Computed values

HSE06 on r2SCAN geometries run on Si in Fd-3m, Be substituting for Si at the Lomer dislocation, Burgers vector 1/2⟨110⟩, line along ⟨110⟩, glide plane (001), core structure: 5/7 ring, one defect per 15.4 Å of line (remark: not checked against measurements; the crystal between the cell's cores is strongly sheared) finished: most stable charge state at the dislocation core with the Fermi level at mid-gap = -2 e, stable q (bulk site, EF − EV = Eg/2) = -2 e, core-site defect level (0/-2) above bulk Ev = 0.53 eV, Fermi level above the bulk VBM at which the defect in the bulk changes between charge states 0 and -1 = 0.12 eV, Fermi level above the bulk VBM at which the defect in the bulk changes between charge states -1 and -2 = 0.40 eV
r2SCAN+rVV10 on r2SCAN geometries run on Ir interstitial in a-SiOCN with 11% H, Fermi level at mid-gap (remark: not checked against measurements; the glass is a bond-switching model) finished: ground-state charge state = 0.00 e
r2SCAN+rVV10 on r2SCAN geometries run on interstitial metal atom, Mo, in a-SiN:H with hydrogen concentration of 20 at.%, Fermi level at mid-gap (remark: not checked against measurements; the glass is a bond-switching model; no lower charge was tried) finished: ground-state charge state = 1 e
DFT (r2SCAN) run on Ag_i in amorphous Zn2SiO4, Fermi level at mid-gap (remark: not checked against measurements; a learned potential made the glass) finished: ground-state charge state = 1 e
HSE06 on r2SCAN geometries run on GaAs in F-43m, B_Ga at the As core of the 90° Shockley partial dislocation, Burgers vector 1/6⟨112⟩, line along ⟨110⟩, glide plane (111), core structure: glide set, with the double-period reconstruction, one defect per 16.0 Å of line (remark: not checked against measurements) finished: most stable charge state at the dislocation core with the Fermi level at mid-gap = 0.00 e, stable q (bulk site, EF − EV = Eg/2) = 0.00 e, core-site defect level (0/-3) above bulk Ev = 0.94 eV
PBEsol on r2SCAN geometries run on interstitial germanium impurity in amorphous hydrogenated carbon (a-C:H, 36% H), Fermi level at mid-gap (remark: not checked against measurements; the glass is a bond-switching model; no lower charge was tried) finished: ground-state charge state = 0.00 e
DFT (r2SCAN) run on an extra Rh atom in amorphous ZrSiO4, Fermi level at mid-gap (remark: not checked against measurements; a learned potential made the glass) finished: ground-state charge state = 1 e
PBEsol on r2SCAN geometries run on an extra Pt atom in amorphous InGaZnO4, Fermi level at mid-gap (remark: not checked against measurements; a learned potential made the glass) finished: ground-state charge state = 2 e
PBEsol on r2SCAN geometries run on Y_i in amorphous In2O3, Fermi level at mid-gap (remark: not checked against measurements; a learned potential made the glass) finished: ground-state charge state = 3 e
HSE06 on r2SCAN geometries run on GaN in P63mc, interstitial Na at the threading edge (a-type) dislocation, Burgers vector 1/3⟨11-20⟩, line along [0001], glide plane (1-100), core structure: 5/7 ring, one defect per 10.4 Å of line (remark: not checked against measurements) finished: thermodynamically stable defect charge state at the core, EF at 51% of the band gap above the VBM = 1 e, thermodynamically stable defect charge state in bulk, EF at 51% of the band gap above the VBM = 1 e, core-site defect level (+1/0) above bulk Ev = 1.89 eV, core-site defect level (0/-1) above bulk Ev = 2.36 eV
HSE06 on r2SCAN geometries run on Ge_i in amorphous Si2N2O, Fermi level at mid-gap (remark: not checked against measurements; a learned potential made the glass; no lower charge was tried; the guest binds to a flaw of the glass in some cells) finished: ground-state charge state = 0.00 e
DFT (r2SCAN) run on Zn_i in amorphous GeO2, Fermi level at mid-gap (remark: not checked against measurements; a learned potential made the glass) finished: ground-state charge state = 2 e